Computed values

When Zr adatom on L12 Zr<sub>3</sub>Al(100) (Al/Zr-terminated) (most stable rearrangement of the surface atoms found with 1×1 periodicity) is calculated with GGA-PBEsol (remark: not checked against measurements; its lowest form is Zr on Al's site plus Al adatom), the effective formation energy (against the bulk, stoichiometric crystal at 300 °C) is 1.36 eV.